compound, case, functional, remark, initial-state O 1s binding-energy shift (relative to its element's mean in the defect-free film) [eV]
"InGaZnO4 (amorphous, low density, 4.75 g/cm³)", "O atom (neighbours Zn at 1.83 Å (which has 3 O), Zn at 1.94 Å (4 O), In at 2.03 Å (5 O)), defect-free, melt-quenched sample 2", r2SCAN meta-GGA, not checked against measurements; a learned potential made the glass, -0.62